Simulation summary

According to PBEsol+DMFT, MgMnC2O6 in R-3 (-1.5% equibiaxial strain in (10-10), other strain components zero) has a largest long-lived d-shell local moment in the paramagnetic state of 4.863 μB and a maximum instantaneous local moment of a d shell of 4.877 μB.